First-principles data

amorphous SiO2 with 4.1 OH per nm², reaction Si(OH)(OtBu)3 → C12H27O4Si* + H* (by O-H scission, and then H2O leaves to the gas; Si(OH)(OtBu)3 = tris(tert-butoxy)(hydroxy)silane) at a full inhibitor layer of (dimethylamino)trimethylsilane (bound by SiMe3(NMe2) + H* → SiC3H9* + C2H7N; 2.8 per nm²), 1.45 nm² cell, gas at 10 Pa | transition-state theory on optB88-vdW//r2SCAN+rVV10 (remark: not checked against measurements; a higher saddle may lie on the way; an unconfirmed saddle; one patch of a glass that a learned potential made; the slab has a lower form; with estimated vibrations) | log10 of the net rate per site in s⁻¹, ignoring competing reactions (150 °C): -26.3 | log10 of the net rate per site in s⁻¹, ignoring competing reactions (250 °C): -22.1 | log10 of the net rate per site in s⁻¹, ignoring competing reactions (350 °C): -19.2
TiN (100), bare, reaction Hf(MeCp)2Me2 → Hf(MeCp)Me2* + MeCp* (Hf(MeCp)2Me2 = dimethylbis(methylcyclopentadienyl)hafnium), 1.78 nm² cell, gas at 10 Pa | transition-state theory on rev-vdW-DF2//r2SCAN+rVV10 (remark: this method missed its lab check on sticking probabilities; the product can fall back, so it assumes a further step that takes 1 s; with estimated vibrations) | log10 of the net rate per site in s⁻¹, ignoring competing reactions (150 °C): -8.5 | log10 of the net rate per site in s⁻¹, ignoring competing reactions (250 °C): -9.8 | log10 of the net rate per site in s⁻¹, ignoring competing reactions (350 °C): -10.7 | log10 of the net rate per site in s⁻¹, ignoring competing reactions (450 °C): -11.4
bare W(110), reaction Hf(NMe2)4 → Hf(NMe2)3* + NMe2* (Hf(NMe2)4 = tetrakis(dimethylamido)hafnium) at a full inhibitor layer of phenylphosphonic acid (bound by PhPO3H2 → PC6H6O3* + ½ H2; 2.0 per nm²), 1.48 nm² cell, gas at 10 Pa | transition-state theory on rev-vdW-DF2//r2SCAN+rVV10 (remark: not checked against measurements; from a constrained structure, not a true saddle; other bonds change too; with estimated vibrations) | log10 of the net rate per site in s⁻¹, ignoring competing reactions (150 °C): -25.6 | log10 of the net rate per site in s⁻¹, ignoring competing reactions (250 °C): -22.1 | log10 of the net rate per site in s⁻¹, ignoring competing reactions (350 °C): -19.6
bare Ru(0001), reaction HfCp(NMe2)3 → Hf(C5H5)(NMe2)2* + NMe2* (HfCp(NMe2)3 = (cyclopentadienyl)tris(dimethylamido)hafnium) at a full inhibitor layer of benzenethiol (bound by PhSH → C6H5S* + ½ H2; 1.9 per nm²), 1.57 nm² cell, gas at 10 Pa | transition-state theory on rev-vdW-DF2//r2SCAN+rVV10 (remark: not checked against measurements; the inhibitors move aside, over an unknown barrier; the product can fall back, so it assumes a further step that takes 1 s; with estimated vibrations) | log10 of the net rate per site in s⁻¹, ignoring competing reactions (150 °C): -23.4 | log10 of the net rate per site in s⁻¹, ignoring competing reactions (250 °C): -22.4 | log10 of the net rate per site in s⁻¹, ignoring competing reactions (350 °C): -22.1
clean (111) facet of Cu, reaction C8H20NSi* + H2O → SiMe2(nBu)(NMe2) + OH* at a full inhibitor layer of butyl(dimethylamino)dimethylsilane (bound by SiMe2(nBu)(NMe2) → SiC8H20N* + ½ H2; 1.3 per nm²), 1.48 nm² cell, gas at 10 Pa | transition-state theory on r2SCAN+rVV10 (remark: this method missed its lab check on layers' densities and losses) | log10 of the net rate per site in s⁻¹, ignoring competing reactions (150 °C): -7.2 | log10 of the net rate per site in s⁻¹, ignoring competing reactions (250 °C): -5.6 | log10 of the net rate per site in s⁻¹, ignoring competing reactions (350 °C): -4.5 | log10 of the net rate per site in s⁻¹, ignoring competing reactions (450 °C): -3.7
a-HfO2 with a surface OH coverage of 6.7 per nm², reaction Hf(NEtMe)4 → HfC12H32N4(H)* (in which the surface's O-H bond parts, with what it took from the surface in brackets; Hf(NEtMe)4 = tetrakis(ethylmethylamido)hafnium) at a full inhibitor layer of trimethoxy(propyl)silane (bound by Si(nPr)(OMe)3 + H* → SiC5H13O2* + CH4O; 2.5 per nm²), less one molecule per cell,, 1.19 nm² cell, gas at 10 Pa | transition-state theory on optB88-vdW//r2SCAN+rVV10 (remark: not checked against measurements; crowded by its periodic images; one patch of a glass that a learned potential made; the product can fall back, so it assumes a further step that takes 1 s; with estimated vibrations) | log10 of the net rate per site in s⁻¹, ignoring competing reactions (150 °C): -6.7 | log10 of the net rate per site in s⁻¹, ignoring competing reactions (250 °C): -8.9 | log10 of the net rate per site in s⁻¹, ignoring competing reactions (350 °C): -10.4
amorphous MoO3 with 4.1 OH per nm² (a model of molybdenum's native oxide), reaction O-H* + Hf(NMe2)4 → O-Hf(NMe2)3* + HNMe2 (Hf(NMe2)4 = tetrakis(dimethylamido)hafnium) at a full inhibitor layer of 3-hexyne (bound by hexyne + H* → C6H11*; 2.7 per nm²), less one molecule per cell,, 1.46 nm² cell, gas at 10 Pa | transition-state theory on rev-vdW-DF2//r2SCAN+rVV10 (remark: not checked against measurements; a surface atom is drawn up, over an unknown barrier; from a constrained structure, not a true saddle; one patch of a glass that a learned potential made; with estimated vibrations) | log10 of the net rate per site in s⁻¹, ignoring competing reactions (150 °C): 4.1 | log10 of the net rate per site in s⁻¹, ignoring competing reactions (250 °C): 4.1 | log10 of the net rate per site in s⁻¹, ignoring competing reactions (350 °C): 3.9
adsorbate-free amorphous Al2O3, reaction [C6H6N]* + Ru(tmm)(CO)3 → [C6H6N]Ru(tmm)(CO)2* + CO (Ru(tmm)(CO)3 = tricarbonyl(trimethylenemethane)ruthenium) at a full inhibitor layer of aniline (bound by aniline → C6H6N* + H*; 2.7 per nm²), 1.11 nm² cell, gas at 10 Pa | transition-state theory on rev-vdW-DF2//r2SCAN+rVV10 (remark: not checked against measurements; an unconfirmed saddle; one patch of a glass that a learned potential made; with estimated vibrations) | log10 of the net rate per site in s⁻¹, ignoring competing reactions (150 °C): -15.9 | log10 of the net rate per site in s⁻¹, ignoring competing reactions (250 °C): -12.8 | log10 of the net rate per site in s⁻¹, ignoring competing reactions (350 °C): -10.7
hydroxylated hexagonal La2O3(0001) (10.0 OH/nm²), reaction [C4H9S]* + Ru(EtCp)2 → EtCp* + [C4H9S]Ru(EtCp) (Ru(EtCp)2 = bis(ethylcyclopentadienyl)ruthenium) at a full inhibitor layer of butanethiol (bound by BuSH + OH* → C4H9S* + H2O; 5.8 per nm²), 1.20 nm² cell, gas at 10 Pa | transition-state theory on rev-vdW-DF2//r2SCAN+rVV10 (remark: not checked against measurements; crowded by its periodic images; from a constrained structure, not a true saddle; the final products' energy is unknown; the slab has a lower form; the surface has many forms, and lower ones may exist; with estimated vibrations) | log10 of the net rate per site in s⁻¹, ignoring competing reactions (150 °C): -125.4 | log10 of the net rate per site in s⁻¹, ignoring competing reactions (250 °C): -101.7 | log10 of the net rate per site in s⁻¹, ignoring competing reactions (350 °C): -85.6
clean (110) facet of Mo, reaction MoF6 → MoF4* + F* + F* at a full inhibitor layer of butanethiol (bound by BuSH → C4H9S* + ½ H2; 5.9 per nm²), less one molecule per cell,, 1.54 nm² cell, gas at 10 Pa | transition-state theory on optB88-vdW//r2SCAN+rVV10 (remark: not checked against measurements; from a constrained structure, not a true saddle; the inhibitors move aside, over an unknown barrier; with estimated vibrations) | log10 of the net rate per site in s⁻¹, ignoring competing reactions (250 °C): 4.2 | log10 of the net rate per site in s⁻¹, ignoring competing reactions (400 °C): 4.1 | log10 of the net rate per site in s⁻¹, ignoring competing reactions (550 °C): 4.1
native oxide of tungsten, modeled as amorphous WO3 with 4.1 OH per nm², reaction O-[C5H13O2Si]* + MoO2Cl2 → O-MoOCl2(O[C5H13O2Si])* at a full inhibitor layer of trimethoxy(propyl)silane (bound by Si(nPr)(OMe)3 + H* → SiC5H13O2* + CH4O; 2.0 per nm²), less one molecule per cell,, 1.46 nm² cell, gas at 10 Pa | transition-state theory on HSE06-D3(BJ)//r2SCAN+rVV10 (remark: not checked against measurements; from a constrained structure, not a true saddle; one patch of a glass that a learned potential made; the product can fall back, so it assumes a further step that takes 1 s; with estimated vibrations) | log10 of the net rate per site in s⁻¹, ignoring competing reactions (250 °C): -12.9 | log10 of the net rate per site in s⁻¹, ignoring competing reactions (400 °C): -13.2 | log10 of the net rate per site in s⁻¹, ignoring competing reactions (550 °C): -13.3
bare Co(0001), reaction Si(nPr)(OMe)3 → Si(nPr)(OMe)2* + OMe* (Si(nPr)(OMe)3 = trimethoxy(propyl)silane), 1.47 nm² cell, gas at 10 Pa | transition-state theory on rev-vdW-DF2//r2SCAN+rVV10 (remark: this method missed its lab check on sticking probabilities; a higher saddle may lie on the way; a lower path may exist; the product can fall back, so it assumes a further step that takes 1 s) | log10 of the net rate per site in s⁻¹, ignoring competing reactions (150 °C): -2.1 | log10 of the net rate per site in s⁻¹, ignoring competing reactions (250 °C): -4.8 | log10 of the net rate per site in s⁻¹, ignoring competing reactions (350 °C): -6.6 | log10 of the net rate per site in s⁻¹, ignoring competing reactions (450 °C): -7.8